{"compound": "CH₂CO* + O* → CHCO* + OH* step on the (111) surface of Ir", "method": "r²SCAN+rVV10//rev-vdW-DF2", "remark": "not checked against measurements", "energy of reaction with all species adsorbed separately [eV]": 0.12}
{"compound": "HfZrO4", "space_group": "P21", "system": "As on Zr's site, an ordered alloy", "method": "DFT-r2SCAN", "Q_Bader(As), q = +1 [e]": 2.79, "Q_Bader(As), q = -1 [e]": 1.84}
{"compound": "MoOCl₄ on dried a-SiO₂, free OH density 1.4 × 10¹⁴ cm⁻², with strained, exposed Si", "system": "coverage 0.69 per nm², reacted: its Mo on 1 O, its O on 1 Si, inserted into a surface bond, and in the surface 1 Si-O bond opened", "method": "HSE06-D3//r²SCAN+rVV10", "remark": "the same calculation in r2SCAN+rVV10 missed its lab check; one small patch, and a learned potential made the glass; the surface is metastable, as it has a lower form; other products may be lower", "reactive adsorption energy from the gas (negative if exothermic) [eV]": -1.53}
{"compound": "NiAs-type LaI", "system": "after r2SCAN structural relaxation", "method": "DFT-PBEsol", "remark": "the structure isn't fully relaxed; without dispersion, so weakly bound layers or chains may lie too far apart", "mean Fermi velocity vF [×10⁵ m/s]": 4.34}
{"compound": "polar orthorhombic (Pca21) Hf0.5Zr0.5O2 with La on 12.5% of the cation sites, Si on 6.25% of the cation sites and compensating vacancies on 3.12% of the O sites", "system": "stress-free, one quasi-random Hf13Zr13La4Si2O62 cell, single domain, axis 1 the long one and 3 along the polarization as counted from fluorite", "method": "DFT (LDA)", "remark": "not checked against measurements", "stiffness matrix element C44 [GPa]": 55, "stiffness matrix element C55 [GPa]": 45, "stiffness matrix element C66 [GPa]": 57}
{"compound": "the gas-phase dissociative electron attachment e⁻ + TaCl5(PH3) → TaCl4(PH3)⁻ + Cl", "method": "r²SCAN-D4//ωB97X-D3(BJ)", "remark": "not checked against measurements", "reaction threshold energy from thermochemistry at 0 K [eV]": 1.90}
{"compound": "gas-phase DEA reaction AsH₂Br + e⁻ → AsH₂ + Br⁻", "method": "ωB97M-V//ωB97X-D3(BJ)", "remark": "not checked against measurements", "reaction threshold energy from thermochemistry at 0 K [eV]": -0.71}
{"compound": "amorphous In-Ga-Zn oxide (In:Ga:Zn = 1:2:1)", "system": "Ga atom (bonded to 4 O; 2.66 Å from the defect) at interstitial H (charge -1; as H on metal; nearest metals Ga at 1.6 Å, Ga at 2.4 Å, Ga at 2.7 Å, Ga at 2.8 Å and Zn at 3.4 Å)", "method": "DFT-r2SCAN", "remark": "such values missed their lab check; a learned potential made the glass; usually not the lowest form at this charge", "C_Q(⁷¹Ga) [MHz]": 12.9, "electric field gradient asymmetry parameter": 0.24}
{"compound": "an isolated pair of neutral Zr and Ru atoms", "system": "lowest electronic state found, relative to the separate atoms", "method": "scalar-relativistic r²SCAN", "remark": "not checked against measurements; r2SCAN's free Zr atom has a configuration that isn't the lowest in CCSD(T)", "energy relative to the separated atoms at R = 1.6 Å [eV]": 0.545, "energy relative to the separated atoms at R = 1.8 Å [eV]": -4.610, "energy relative to the separated atoms at R = 2 Å [eV]": -5.455}
{"compound": "Si(100)-(2×1), with one H on each dimer atom", "system": "reaction Si-H* + SiH3(NSi2H6) → Si-SiH3* + disilazane (ligand exchange on a hydrogen-ended surface), 1.18 nm² cell", "method": "r²SCAN+rVV10", "remark": "its k-points omit Γ, so the gap may be too wide", "E_LUMO − E_vac of the slab after reaction, with any gaseous byproduct removed [eV]": -3.57}
{"compound": "one Cl atom replacing one O atom in amorphous In-Ga-Zn oxide (In:Ga:Zn atomic ratio 2:1:1)", "system": "O site, pre-defect bonds 1.99/2.02 Å to Zn and 2.15/2.17 Å to In, EF = EC, vs. ½Cl₂ and ½O₂", "method": "HISS", "remark": "a learned potential made the glass; not checked against measurements; one site in one model; includes a lasting rearrangement of the glass", "formation energy of the defect in the -1 charge state [eV]": 2.51}
{"compound": "freestanding (110)-oriented tetragonal HfO₂ (P42/nmc) thin film with a thickness of 6 cation layers", "system": "3.6 × 3.6 × 5.2 Å cell setting, -1.5% equibiaxial strain, adsorbate-free", "method": "LDA on r²SCAN+rVV10 geometries", "remark": "not checked against measurements; it may have no barrier to the lower form; only metastable", "γ_surf (mean of both faces, relative to the equally strained crystal) [J/m2]": 2.17, "total energy referenced to the zero-strain bulk monoclinic phase (space group P21/c) [meV per cation]": 677.5, "abs(E_vac(top face) − E_vac(bottom face)) [eV]": 0.00}